Simulation summary

At the PBE level, Hf2TiN3 in #139 (+4.5% shear strain between [110] and [001]) shows a calculated Eg of 0.00 eV.